Nb3Mo2WB6 [C2] was studied in PBEsol, where its wavenumber of the lowest-lying optical phonon at the Brillouin zone centre (negative if imaginary) equals 162.5 cm-1.

TiGaB [P-6m2] (+0.5% equibiaxial strain in (0001)) was studied in MACE-MPA-0 (machine-learned potential), where its wavenumber of the lowest-lying optical phonon at the Brillouin zone centre (negative if imaginary) equals 145.6 cm-1.